Calculated properties

Q: What does optB88-vdW//r²SCAN+rVV10 give for the reaction Ru(acac)2(CO)2 → Ru(acac)(CO)2* + acac* (Ru(acac)2(CO)2 = bis(acetylacetonato)dicarbonylruthenium) on clean ruthenium (0001) surface (slab cell with a surface area of 1.57 nm²) (remark: not checked against measurements)?
A: The energy change from isolated reactants to adsorbed products, surface annealed is -3.58 eV.